According to PBEsol on r2SCAN+rVV10 geometries, an m-Hf0.5Zr0.5O2 (001) slab in vacuum (P21/c, 6 cation layers) (Hf and Zr in alternate planes, 2×1 cell, bare, doped with 1 N for O and 1 F for O per 53 Å² cell, dopants in the second cation layer at the face with the lower vacuum level before doping) (remark: not checked against measurements) has an energy of solution of N from HF and NH3, releasing H2O of 1.704 eV per N and a doping-induced change in the vacuum-level step (face with the higher undoped vacuum level minus face with the lower) of 0.36 eV.
According to RPBE//rev-vdW-DF2, the reaction Ru(C2H5)Cp(CO)2* → Ru(CH3CH)Cp(CO)2* + H* on Ru(10-15) precovered with 4.1 C2H5 per nm² (1.69 nm² cell) (remark: the reactant is unbound in this method, so this means little) has an activation energy from the adsorbed reactant of 0.10 eV.
According to DD-r2SCAN, the (Si_As + H_i) complex in c-BAs (in its lowest form at each charge) (remark: the pair may not be bound; not checked against measurements) has a trap level E_t − E_v (0/-2) of 1.80 eV, a pressure coefficient of the (0/-2) charge transition level with respect to the valence band edge of 1 meV/GPa and a pressure dependence of the (0/-2) level depth below E_C, d(E_C − E_T)/dP of -8 meV/GPa.
At the r2SCAN+rVV10 with HSE06 band edges level, the Au_i defect in GeAsSe in Pnna (with the pure elements as reservoirs) (remark: a lower state may be missing; not checked against measurements) shows a formation energy ΔE_f with the Fermi level at the center of the bandgap of 0.87 eV and a defect charge state q (E_F at midgap) of 1 e.
At the HISS level, the Pd_Ga defect in GaP (net spin 2 μB at charge +1 and 3 μB at charge 0) (remark: the spin is unsure) shows a mass-weighted structural difference ΔQ = (Σ m_i ΔR_i²)^½ between charge states +1 and 0 of 1.61 amu^½ Å and a ΔR_max between charge states +1 and 0 of 0.10 angstrom.
According to r2SCAN+rVV10, the reaction Zr-O + H2 → Zr-H + H-O of one molecule with one Zr-O bond in amorphous Zr2Al2O7 (at one 2.21 Å bond picked as typical, with the attacked Zr bonded to 7 O, and the leaving O to 2 Al and 1 Zr at angles of 97° and 139° to the bond) (remark: a learned potential made the glass) has a theoretical E_g (Γ point, unreacted cell without the molecule) of 4.29 eV and a theoretical Γ-point band gap of the supercell in the pre-reaction complex of 4.34 eV.
According to harmonic transition-state theory on optB88-vdW//rev-vdW-DF2, the reaction RuF5* + AlCl3* → AlCl3F* + RuF4* on Al/Ru-terminated RuAl(110) (remark: the same calculation in rev-vdW-DF2 missed its lab check on barriers; the path may rise further; only an estimate, as no saddle converged; further bonds break past the saddle) has a log10(k_f/s⁻¹) at 200 °C, per site at unit coverages of 11.2, a log10(k_f/s⁻¹) at 300 °C, per site at unit coverages of 11.4, a log10(k_f/s⁻¹) at 400 °C, per site at unit coverages of 11.6 and a log10 k_b (s⁻¹ per site, unit coverages) at 300 °C of -0.2.
According to DFT-r2SCAN, interstitial hydrogen in amorphous indium aluminum oxide (In:Al = 2:1) (charge +1, as a hydroxyl whose O is bonded to In at 2.25 Å, In at 2.29 Å, In at 2.41 Å, with the next O 2.54 Å from H) (remark: a learned potential made the glass; this method's wavenumbers just missed their lab check) has a harmonic vibrational frequency of the O-H stretch of 3616 1/cm, a d(O–H) of 0.975 angstrom and a q_Bader(H) of 0.58 e.
According to r2SCAN+rVV10, an N atom (in C4H12N2Sb; bonded to 2 C and Sb; one of 2 alike) of the adsorbed product of the step O-H* + Sb(NMe2)3 → O-Sb(NMe2)2* + HNMe2 on silanol-terminated SiO2 (α-cristobalite, (101) face) with 4.9 single ≡Si–OH sites per nm² (coverage 0.61 per nm²) (remark: the product may have lower forms) has a bond length d(N-C) of 1.45 angstrom, a bond length d(N-Sb) of 2.00 angstrom and a height along the surface normal, measured from the adsorbate-free slab's topmost heavy atom of 2.0 angstrom.
According to r2SCAN ΔSCF on r2SCAN+rVV10 geometries, an In atom (in C2H6In; bonded to 2 C, and to 3 Cu of the surface) of the adsorbed product of the step InMe3 → InMe2* + Me* on bare (111)-oriented copper surface (coverage 1.14 per nm²) (remark: its lab check passed, but had no case like this; its calibration, in a metal, may not carry over; the product may have lower forms) has an In 3d5/2 core-level binding energy relative to E_F (calibrated against one experimental peak) of 443.67 eV.
At the ωB97M-V//ωB97X-D3(BJ) level, gaseous TeH(NHtBu) (name: (tert-butylamido)hydridotellurium) shows a Te 5p character of the orbital vacated on vertical ionization of 96 % and a hole-orbital RMS radius (vertical ionisation) of 1.6 angstrom.
According to harmonic transition-state theory on optB88-vdW//rev-vdW-DF2, the surface reaction CO(ads) → C(ads) + O(ads) on Rh(211) with CO preadsorbed at a coverage of 9.4 nm⁻² (1.07 nm² cell) (remark: the same calculation in rev-vdW-DF2 missed its lab check on clean surfaces' barriers; the barrier may be too high, as the path starts above the reactants' lowest state) has a log10 of the rate constant of the forward reaction in s⁻¹ at 200 °C of -15.5, a log10 of the rate constant of the forward reaction in s⁻¹ at 300 °C of -10.6, a log10 of the rate constant of the forward reaction in s⁻¹ at 400 °C of -7.1, a log10 k_b (s⁻¹ per site, unit coverages) at 300 °C of 0.1 and a log10 of the unblocked reaction probability per gas-surface encounter at 300 °C (no blocking by the layer) of -14.3.
At the r2SCAN+rVV10 on rev-vdW-DF2 geometries level, an ordered monolayer of the carboxylic acid C12H22O2 (R-COOH → RCOO* + ½ H2, R = undec-10-enyl) on bare (111)-oriented silver surface (5.56 molecules per nm², 2 per cell) (remark: this kind of calculation missed its lab check; such changes were mostly too negative) shows a change in work function after coating (Δφ) of 0.17 eV.
At the rev-vdW-DF2 level, the dissociation of adsorbed WO2Cl into adsorbed WO2 and Cl on O-covered, Si-terminated tetragonal WSi2(112) (12.9 O nm⁻²) (1.24 nm² cell) (remark: this method missed its lab check on clean surfaces' barriers; the saddle has no imaginary mode on a rigid slab; the surface itself rearranges; the layer rearranges into a higher form than its reference, and a lower one may exist; may include a further rebuilding of the surface) shows a ΔE_TS relative to the clean surface (gas-phase reference for both) of 1.51 eV.
According to PBEsol on HSE06 geometries, interstitial H (charge +1; 5.2 Å into the amorphous HfO2 from the SiO2/HfO2 interface nearest the channel's lower face; nearest its centre are H at 0.0 Å, O at 1.0 Å and O at 2.0 Å) in a stack of HfO2/SiO2 on Si(110) (remark: atoms' shifts narrowly missed their lab check; one small model of the interface; includes a wider rearrangement of the stack) has a defect-induced initial-state O 1s binding-energy shift for one atom 3.5 Å from the defect center (higher-valued of 2 site types at that distance) of 0.04 eV, a defect-induced initial-state O 1s core-level shift for one atom 3.7 Å from the defect center of 0.14 eV and an average initial-state O 1s BE shift due to the defect for 2 atoms 3.8 Å from its center of 0.12 eV.
At the RPBE on r2SCAN+rVV10 geometries level, single Cd atom on suspended single-layer 1T-TiS2 with one V_S in the top face (remark: the same calculation in r2SCAN+rVV10 missed its lab check) shows a binding energy at the most stable site, relative to the free atom (positive = bound) of 0.25 eV, an energy at the penetration transition state, referenced to the free atom of 2.01 eV, an energy of the most strongly bound site measured from the adatom state on the pristine sheet of -0.38 eV and an energy difference between the penetration transition state and an adatom on the pristine sheet, positive if the transition state is higher of 1.87 eV.
At the DFT-r2SCAN level, a C vacancy with added H near the interface of nitrided SiO2 on the polar faces of 4H-SiC (3.8 Å into the 4H-SiC from interface 1, the Si face, (0001), of 4H-SiC against nitrided SiO2) (remark: one site in one model; not checked against measurements) shows a binding energy (bound if positive) versus interstitial H at a depth of 4.9 Å in 4H-SiC, Fermi energy at the VBM of 4H-SiC of 0.87 eV and a binding energy (positive if bound) relative to interstitial H 4.9 Å into the 4H-SiC, Fermi level at mid-gap of 4H-SiC of 2.59 eV.
At the DFT-r2SCAN level, an O atom (bonded to 1 Ga and 3 Zn; 3.98 Å from the defect) at interstitial H (charge +1; as a hydroxyl; nearest metals Zn at 2.4 Å, Ga at 2.4 Å, Ga at 2.6 Å, Zn at 2.6 Å and Ga at 2.8 Å) in a-GaZnO (Ga:Zn = 2:1) (remark: not checked against measurements; a learned potential made the glass; includes a lasting rearrangement of the glass; without the cell's charged background, about 0.2 eV higher per unit of positive charge; with the core hole its sign may differ) shows an initial-state O 1s core-level shift (CLS) from the mean O binding energy in the defect-free film of 0.03 eV and an initial-state O 1s core-level shift (CLS) from the same atom's binding energy in the pristine structure of -0.04 eV.
According to ωB97M-V/C-PCM//B3LYP-D4, the Si-Si bond rupture of SiHF-Si under attack by F⁻ (with NH4⁺) in aqueous solution, on an edge of a ten-atom cage of silicon with H caps, as on a (100) face (cluster model) (3 further explicit waters, etchant at 1 mol/L, its parts already together, associative path) (remark: this method missed its lab check; B3LYP-D4 and ωB97M-V disagree, so the saddle may be misplaced) has an effective activation Gibbs energy at 25 °C (maximum rise above the lowest preceding minimum, reactants included) of 54.8 kJ/mol and a decadic logarithm of the Eyring–Polanyi rate per bond in s⁻¹ at 25 °C with the pre-formed etchant complex at 1 mol dm⁻³ of 3.2.
According to DLPNO-CCSD(T)/CBS//B3LYP-D4 plus ωB97M-V/SMD solvation, the aqueous cleavage of the Si-C bond of SiF3-CH=CH2 (a cluster model of a low-k film, as made or after a plasma) by water (3 further explicit waters, in pure water, associative path) (remark: this method missed its lab check; the change with temperature is unreliable) has a log10 of the Eyring rate constant per bond (s⁻¹) in pure water at 80 °C of -8.4 and a log10 of the Eyring rate constant per bond (s⁻¹) in pure water at 160 °C of -6.0.
According to PBEsol on HSE06 geometries, O on C's site next to S on C's site in 4H-SiC in P63mc (4H polytype, charge +1, spin 1/2, on the hexagonal site of C and the hexagonal site of C, about C1 symmetry, nucleus: Si with 1 O at 1.81 Å and 3 C at 1.84 to 1.87 Å, with the most spin) (remark: probably depends on the cell's size; sensitive to the k-mesh) has an atomic spin population (Voronoi partitioning) of 0.088 electrons.
At the ωB97X-D3(BJ) level, gaseous TiCl3(dmp)⁺ (doublet, cation of: trichloro(3-dimethylaminopropyl)titanium) (remark: the ion is at best metastable) shows a titanium–chlorine distance (centre to ligand) of 2.148 angstrom, a titanium–carbon distance (centre to ligand) of 2.758 angstrom, a r(Ti-N) of 2.116 angstrom, a smallest carbon–titanium–chlorine angle of 78 °, a largest C–Ti–Cl bond angle of 173 ° and an angle between the Ti–C and Ti–N bonds of 76 °.
According to binary-encounter-Bethe (BEB) theory on Hartree-Fock orbitals with an ωB97M-V threshold, gaseous CrBr (name: chromium monobromide) (remark: not checked against measurements) has a total electron-impact ionization cross section Q_ion(12 eV) of 1.21 Å².
According to PBEsol ΔSCF on r2SCAN+rVV10 geometries, an S atom (in SH; bonded to H, and to 3 W of the surface) of the adsorbed product of the step H2S → SH* + H* (H2S dissociates at a bond to H) on W(110)-(2×1) with 0.5 ML of O in threefold hollow sites (coverage 0.88 per nm²) (remark: its lab check passed, but had no case like this; the product may have lower forms) has a S 2p3/2 core-level binding energy relative to E_F (calibrated against one experimental peak) of 162.43 eV.